Simulation summary

An O atom (bonded to 3 In; 3.55 Å from the defect) at interstitial H (charge +1; as a hydroxyl; nearest metals Zn at 2.5 Å, In at 2.8 Å, In at 2.9 Å, In at 3.0 Å and In at 3.0 Å) in non-crystalline In–Ga–Zn oxide with [In]:[Ga]:[Zn] = 10:1:1 was studied in LAK on r2SCAN geometries (remark: such values missed their lab check; a learned potential made the glass; the structure isn't a minimum in HSE06; includes a lasting rearrangement of the glass), where its C_Q (e²qQ/h) of ¹⁷O equals 3.29 MHz.
Within r2SCAN on r2SCAN+rVV10 geometries, the reaction P-O + HCl → P-Cl + H-O of one molecule with one P-O bond in borophosphosilicate glass with three B and two P to 14 Si (modelled as Si28B6P4O75) (at one 1.56 Å bond picked as typical, with the attacked P bonded to 4 O, and the leaving O to 1 P and 1 Si at an angle of 147° to the bond) (remark: not checked against measurements; the glass is a bond-switching model) is found to have a reactant complex energy with respect to the isolated molecule and the empty glass of 0.30 eV.
Within HSE06, a nearest-neighbor N_P–V_Ga pair in zinc blende gallium monophosphide (charge -1, spin 1, about C3v symmetry, nucleus: Ga with 4 P at 2.34 to 2.37 Å, 2.34 Å from the atom with the most spin, mean of 3 alike) (remark: the isotropic part lacks core polarization) is found to have an isotropic hyperfine parameter a(⁶⁹Ga) of -23.2 MHz and a Ga-69 dipolar hyperfine constant A_dip (A∥ = A_iso + 2A_dip) of 0.87 MHz.
Within r2SCAN, HfO2 (polar orthorhombic, No. 29) doped with Y and P on 3.12% and 3.12% of the cation sites respectively (stress-free, Hf30YPO64 SQS supercell, one configuration) is found to have an average low-frequency dielectric constant at constant strain of 22.1, a clamped static relative permittivity along a (long axis) of 19.2, a b-axis static k value at fixed strain of 23.5 and a static relative permittivity ε_r along the polar c-axis at constant strain of 23.8.